- SiH2Br2 adsorbed on Si-terminated C49-TiSi2(021) (axes a < c < b): optB88-vdW//rev-vdW-DF2 (remark: the same calculation in rev-vdW-DF2 missed its lab check on binding energies; some starts fell apart, so it may be short-lived) harmonic Gibbs free energy of adsorption at 10 Pa and 200 °C 0.75 eV, harmonic Gibbs free energy of adsorption at 10 Pa and 300 °C 0.99 eV, harmonic Gibbs free energy of adsorption at 10 Pa and 400 °C 1.23 eV
- atomic I adsorbed on Si-terminated ZrSi2(021) (axes c < a < b): RPBE//rev-vdW-DF2 (remark: the same calculation in rev-vdW-DF2 missed its lab check on binding energies) harmonic Gibbs free energy of adsorption at 10 Pa and 200 °C -1.42 eV, harmonic Gibbs free energy of adsorption at 10 Pa and 300 °C -1.22 eV, harmonic Gibbs free energy of adsorption at 10 Pa and 400 °C -1.01 eV
- Ni(tmeda)Cl2 adsorbed on Ni/Si-terminated NiSi(111), tmeda: tetramethylethylenediamine: r2SCAN+rVV10//rev-vdW-DF2 (remark: the same calculation in rev-vdW-DF2 missed its lab check on binding energies; may be bound too weakly, as this method favours another spin) harmonic Gibbs free energy of adsorption at 10 Pa and 200 °C -0.87 eV, harmonic Gibbs free energy of adsorption at 10 Pa and 300 °C -0.61 eV, harmonic Gibbs free energy of adsorption at 10 Pa and 400 °C -0.35 eV
- adsorbed CH2CNH on Si-terminated TaSi2(10-12): rev-vdW-DF2 (remark: this method missed its lab check on binding energies) harmonic Gibbs free energy of adsorption at 10 Pa and 200 °C -1.03 eV, harmonic Gibbs free energy of adsorption at 10 Pa and 300 °C -0.73 eV, harmonic Gibbs free energy of adsorption at 10 Pa and 400 °C -0.44 eV
- Br atom adsorbed on the Si-terminated NbSi2(10-12) surface: rev-vdW-DF2 (remark: this method missed its lab check on binding energies) harmonic Gibbs free energy of adsorption at 10 Pa and 200 °C -2.26 eV, harmonic Gibbs free energy of adsorption at 10 Pa and 300 °C -2.05 eV, harmonic Gibbs free energy of adsorption at 10 Pa and 400 °C -1.85 eV
- HCHO/t-WSi2(112) (Si-terminated): optB88-vdW//rev-vdW-DF2 (remark: the same calculation in rev-vdW-DF2 missed its lab check on binding energies) harmonic Gibbs free energy of adsorption at 10 Pa and 200 °C -0.56 eV, harmonic Gibbs free energy of adsorption at 10 Pa and 300 °C -0.30 eV, harmonic Gibbs free energy of adsorption at 10 Pa and 400 °C -0.04 eV
- SiH3I adsorbed on Si-terminated TiSi(210) (axes b < c < a): rev-vdW-DF2 (remark: this method missed its lab check on binding energies) harmonic Gibbs free energy of adsorption at 10 Pa and 200 °C -0.53 eV, harmonic Gibbs free energy of adsorption at 10 Pa and 300 °C -0.27 eV, harmonic Gibbs free energy of adsorption at 10 Pa and 400 °C -0.01 eV
- SiO on Ni-terminated delta-Ni2Si(100) (axes b < a < c): r2SCAN+rVV10//rev-vdW-DF2 (remark: the same calculation in rev-vdW-DF2 missed its lab check on binding energies) harmonic Gibbs free energy of adsorption at 10 Pa and 200 °C -1.70 eV, harmonic Gibbs free energy of adsorption at 10 Pa and 300 °C -1.45 eV, harmonic Gibbs free energy of adsorption at 10 Pa and 400 °C -1.21 eV
- Zn_ad on Mo(110): RPBE//rev-vdW-DF2 (remark: the same calculation in rev-vdW-DF2 missed its lab check on binding energies) harmonic Gibbs free energy of adsorption at 10 Pa and 200 °C -0.16 eV, harmonic Gibbs free energy of adsorption at 10 Pa and 300 °C 0.04 eV, harmonic Gibbs free energy of adsorption at 10 Pa and 400 °C 0.23 eV
- adsorbed SiH2Cl2 on Si-terminated Mo3Si(110): rev-vdW-DF2 (remark: this method missed its lab check on binding energies; some starts fell apart, so it may be short-lived) harmonic Gibbs free energy of adsorption at 10 Pa and 200 °C -0.29 eV, harmonic Gibbs free energy of adsorption at 10 Pa and 300 °C -0.03 eV, harmonic Gibbs free energy of adsorption at 10 Pa and 400 °C 0.23 eV
- CH2CHOH on Ru(0001): r2SCAN+rVV10//rev-vdW-DF2 (remark: the same calculation in rev-vdW-DF2 missed its lab check on binding energies) harmonic Gibbs free energy of adsorption at 10 Pa and 200 °C -0.52 eV, harmonic Gibbs free energy of adsorption at 10 Pa and 300 °C -0.24 eV, harmonic Gibbs free energy of adsorption at 10 Pa and 400 °C 0.03 eV
- MoO2I adsorbed on the Si-terminated (10-11) surface of hexagonal MoSi2: optB88-vdW//rev-vdW-DF2 (remark: the same calculation in rev-vdW-DF2 missed its lab check on binding energies) harmonic Gibbs free energy of adsorption at 10 Pa and 200 °C -3.39 eV, harmonic Gibbs free energy of adsorption at 10 Pa and 300 °C -3.08 eV, harmonic Gibbs free energy of adsorption at 10 Pa and 400 °C -2.78 eV
- Al(CH3CH(CH2)CH3)I2 adsorbed on Al-terminated θ-CuAl2(001): RPBE//rev-vdW-DF2 (remark: the same calculation in rev-vdW-DF2 missed its lab check on binding energies) harmonic Gibbs free energy of adsorption at 10 Pa and 200 °C 0.47 eV, harmonic Gibbs free energy of adsorption at 10 Pa and 300 °C 0.76 eV, harmonic Gibbs free energy of adsorption at 10 Pa and 400 °C 1.05 eV
- CH3Cl* on Al/Sc-terminated Al3Sc(111): r2SCAN+rVV10//rev-vdW-DF2 (remark: the same calculation in rev-vdW-DF2 missed its lab check on binding energies) harmonic Gibbs free energy of adsorption at 10 Pa and 200 °C 0.44 eV, harmonic Gibbs free energy of adsorption at 10 Pa and 300 °C 0.65 eV, harmonic Gibbs free energy of adsorption at 10 Pa and 400 °C 0.86 eV
- PH3* on Al/Ni-terminated NiAl(110): optB88-vdW//rev-vdW-DF2 (remark: the same calculation in rev-vdW-DF2 missed its lab check on binding energies) harmonic Gibbs free energy of adsorption at 10 Pa and 200 °C 0.27 eV, harmonic Gibbs free energy of adsorption at 10 Pa and 300 °C 0.50 eV, harmonic Gibbs free energy of adsorption at 10 Pa and 400 °C 0.72 eV
- adsorbed Al(CH3)ClF on Al-terminated Al3Ta(110): optB88-vdW//rev-vdW-DF2 (remark: the same calculation in rev-vdW-DF2 missed its lab check on binding energies) harmonic Gibbs free energy of adsorption at 10 Pa and 200 °C -0.71 eV, harmonic Gibbs free energy of adsorption at 10 Pa and 300 °C -0.44 eV, harmonic Gibbs free energy of adsorption at 10 Pa and 400 °C -0.18 eV
- TaF5 adsorbed on the N termination of epsilon-TaN(10-11): r2SCAN+rVV10//rev-vdW-DF2 (remark: the same calculation in rev-vdW-DF2 missed its lab check on binding energies; some starts fell apart, so it may be short-lived) harmonic Gibbs free energy of adsorption at 10 Pa and 200 °C -2.49 eV, harmonic Gibbs free energy of adsorption at 10 Pa and 300 °C -2.20 eV, harmonic Gibbs free energy of adsorption at 10 Pa and 400 °C -1.92 eV
- SiH2Cl2 adsorbed on Co/Si-terminated CoSi(100): rev-vdW-DF2 (remark: this method missed its lab check on binding energies; some starts fell apart, so it may be short-lived) harmonic Gibbs free energy of adsorption at 10 Pa and 200 °C -0.39 eV, harmonic Gibbs free energy of adsorption at 10 Pa and 300 °C -0.13 eV, harmonic Gibbs free energy of adsorption at 10 Pa and 400 °C 0.12 eV
- CH3C(CH2)CH3 adsorbate on the mixed molybdenum/nitrogen termination of beta-Mo2N(001): rev-vdW-DF2 (remark: this method missed its lab check on binding energies) harmonic Gibbs free energy of adsorption at 10 Pa and 200 °C -0.14 eV, harmonic Gibbs free energy of adsorption at 10 Pa and 300 °C 0.13 eV, harmonic Gibbs free energy of adsorption at 10 Pa and 400 °C 0.39 eV
- SiHF3 adsorbed on Si-terminated NiSi2(111): optB88-vdW//rev-vdW-DF2 (remark: the same calculation in rev-vdW-DF2 missed its lab check on binding energies) harmonic Gibbs free energy of adsorption at 10 Pa and 200 °C 0.83 eV, harmonic Gibbs free energy of adsorption at 10 Pa and 300 °C 1.04 eV, harmonic Gibbs free energy of adsorption at 10 Pa and 400 °C 1.25 eV
- BH2Cl on Ir(111): rev-vdW-DF2 (remark: this method missed its lab check on binding energies) harmonic Gibbs free energy of adsorption at 10 Pa and 200 °C -0.84 eV, harmonic Gibbs free energy of adsorption at 10 Pa and 300 °C -0.58 eV, harmonic Gibbs free energy of adsorption at 10 Pa and 400 °C -0.33 eV
- Cu(P(CH3)3)Cp adsorbed on Cu(111): rev-vdW-DF2 (remark: this method missed its lab check on binding energies) harmonic Gibbs free energy of adsorption at 10 Pa and 200 °C 0.12 eV, harmonic Gibbs free energy of adsorption at 10 Pa and 300 °C 0.39 eV, harmonic Gibbs free energy of adsorption at 10 Pa and 400 °C 0.66 eV
- AlCpCl2 adsorbed on Al/Ir-terminated IrAl(110): RPBE//rev-vdW-DF2 (remark: the same calculation in rev-vdW-DF2 missed its lab check on binding energies) harmonic Gibbs free energy of adsorption at 10 Pa and 200 °C 0.17 eV, harmonic Gibbs free energy of adsorption at 10 Pa and 300 °C 0.48 eV, harmonic Gibbs free energy of adsorption at 10 Pa and 400 °C 0.79 eV
- Al(CH3)2F* on Al/Rh-terminated RhAl(110): RPBE//rev-vdW-DF2 (remark: the same calculation in rev-vdW-DF2 missed its lab check on binding energies) harmonic Gibbs free energy of adsorption at 10 Pa and 200 °C 0.69 eV, harmonic Gibbs free energy of adsorption at 10 Pa and 300 °C 0.97 eV, harmonic Gibbs free energy of adsorption at 10 Pa and 400 °C 1.25 eV